Computed values

We ran r2SCAN on MoBeB [P63/mmc] and found that its logarithmic moment ω_log of the Eliashberg spectral function at the r2SCAN level is 32.2 meV and its twice the first moment of the Eliashberg function α²F(ω) in r2SCAN is 587 meV².
When GeAs₂Se₅ [C2, No. 5] is calculated with r2SCAN+rVV10, the magnetic moment per atom is 0.0 Bohr magnetons per atom.